Simulation summary

[linear response in r2SCAN] Sc2ReTc3 (P63/mmc, #194): dimensionless e-ph coupling constant = 1.17
[r2SCAN+rVV10] Na2Ca2N (P-3m1, #164): formation energy per atom = -0.55 eV atom⁻¹
[r2SCAN, with independent particles] ReB3 (P-3m1, #164), gap: HSE06, wavelength: 193, period: 100, width: 30, height: 225: refractive index n of the film at 193 nm = 2.65, extinction coefficient k of the film at 193 nm = 2.12
[DFT-r2SCAN] Ti7N6 (R-3): formation energy per atom = -1.86 eV atom⁻¹
[DFT-r2SCAN] Mo2RuAl4B2 (Pmmn, #59): ρ_calc = 6.34 g cm⁻³, decomposition energy ΔEd (compound minus competing phases) = 8 meV atom⁻¹, crystal binding energy relative to isolated atoms = 5.49 eV atom⁻¹, DOS at EF = 0.19 per eV per atom
[HSE06 with spin-orbit coupling where it matters, at 300 K] IrBe4Al (F-43m, #216): HSE06 electron DOS mass = 0.49 m_0
[r2SCAN+U+rVV10] CaCu2O3 (Pmmn, #59): wavenumber of the softest optical phonon = 80 cm^-1
[r2SCAN+rVV10] HfSeS2 (P21/m, #11): volume = 21.2 Å³ per atom
[DFT-r2SCAN] LaAlN2 (Pna21), (110) surface: specific surface energy = 1.11 J m⁻²
[r2SCAN+rVV10] GaAlSb2 (P3m1, #156): largest eigenvalue of κ_lat (r2SCAN, phonon BTE, T = 300 K) = 29.85 W/m·K
[DFT-r2SCAN] MgO (Fm-3m): ρ_calc = 3.63 g cm⁻³, decomposition energy ΔEd (compound minus competing phases) = -1584 meV atom⁻¹, crystal binding energy relative to isolated atoms = 5.26 eV atom⁻¹ [experimental value: density = 3581 kg/m³ (periclase, X-ray density), cohesive energy = 1000 kJ/mol, or 5.182 eV per atom]
[DFT-r2SCAN] Mg2TaON2 (P-3m1, #164): volume = 10.1 Å³ per atom
[DFT-r2SCAN] TiTaWRe (F-43m): volume = 15.9 Å³ per atom
[DFT-r2SCAN] OsB (P-6m2, #187): ρ_calc = 16.18 g cm⁻³, crystal binding energy relative to isolated atoms = 7.42 eV atom⁻¹, DOS at EF = 0.237 per eV per atom
[r2SCAN+rVV10] NbS2 (P63/mmc): formation energy per atom = -1.22 eV atom⁻¹ [experimental value: NbS2 (phase not stated): formation enthalpy = -356 kJ/mol, or -1.23 eV/atom (298.15 K)]
[DFT-PBEsol] Sc3FeCo8Al4 (I4/mmm): formation energy per atom = -0.46 eV atom⁻¹
[DFT-r2SCAN] Li6CaSn2Bi (Immm, #71): ρ_calc = 3.73 g cm⁻³, decomposition energy ΔEd (compound minus competing phases) = 197 meV atom⁻¹, crystal binding energy relative to isolated atoms = 2.43 eV atom⁻¹, DOS at EF = 0.64 per eV per atom
[DFT-r2SCAN] ZnBe31O32 (P-4m2), (100) surface: specific surface energy = 1.55 J m⁻²
[r2SCAN, from the optical spectrum] Ti4TaN4 (I4/m): plasma frequency ωp of the free electrons = 3.45 eV
[DFT-PBEsol] Sc12C5S7 (P-31m, #162): ρ(300 K) for 8 nm × 8 nm wire = 37.3 micro-ohm cm
[DFT-r2SCAN] Os2TiAl (Fm-3m, #225): modulus of elasticity in shear = 122 GPa, Young's modulus (Y) = 317 GPa
[r2SCAN+rVV10] Tm3Ag3Sb4 (I-43d, #220): formation energy per atom = -0.67 eV atom⁻¹
[DFT-r2SCAN] Ca4IrIn (C2/c, #15): net magnetization = 0.00 μB per atom
[r2SCAN+rVV10] K2TlBi3 (P-3m1, #164): ρ_calc = 6.52 g cm⁻³, decomposition energy ΔEd (compound minus competing phases) = 52 meV atom⁻¹, crystal binding energy relative to isolated atoms = 2.26 eV atom⁻¹, DOS at EF = 0.053 per eV per atom
[DFT-r2SCAN] Rh3Sn2Bi (P6/mmm, #191), (0001)-oriented surface: specific surface energy = 1.08 J m⁻²
[r2SCANh] Cu5V2O8 (P-1, #2) (remark: the magnetic order is undecided): maximum local magnetic moment = 0.65 μ_B, net magnetization = 0.06 T, energy of the lowest non-ferromagnetic order relative to the ferromagnetic state = 0.0 meV per magnetic atom
[DFT-r2SCAN] Co5In11 (P2/m, #10): calculated band gap = 0.00 eV
[DFT-HSE06] alpha-AgGaO2 (R-3m, #166): net magnetization = 0.00 μB per atom
[DFT-r2SCAN] KTlRe2O8 (P21): volume = 18.5 Å³ per atom
[r2SCAN+rVV10 with the gap of HSE06, with independent particles] Li8InGa7Te16 (P1, #1): extinction coefficient k of the film at 248 nm = 1.53, refractive index n of the film at 248 nm = 2.90
[r2SCAN+U] MgFeF4 (Cmmm, #65), temperature: 300 (remark: without scattering by spins): lattice thermal conductivity along the most conductive direction at room temperature (BTE, r2SCAN+U) = 11.96 W/m·K, r2SCAN+U BTE mean phonon thermal conductivity at room temperature neglecting phonon-isotope scattering = 9.76 W/m·K, lattice thermal conductivity along the a axis at room temperature from the Boltzmann transport equation with r2SCAN+U = 8.18 W/m·K, lattice thermal conductivity along the b axis at room temperature (BTE, r2SCAN+U) = 9.04 W/m·K, c-axis lattice thermal conductivity at room temperature from the Boltzmann transport equation with r2SCAN+U = 11.96 W/m·K
[DFT-r2SCAN] VB (I41/amd, #141), (114)-oriented surface: WF = 4.13 eV